formula; space group; theory; result
C₆H₆Br₃N; P2₁/m; r2SCAN+rVV10; "hole eff. mass (9° from a) 1.5 m_0; hole effective mass along b 2.2 m_0; effective mass of holes at 9° to the ab-plane normal 11 m_0"
SrYAgSeS₂; Cmcm; DFT-r2SCAN; "hole mass along the a-axis 0.71 m_0; effective mass of holes in the c direction 0.74 m_0; hole effective mass along b 4.3 m_0"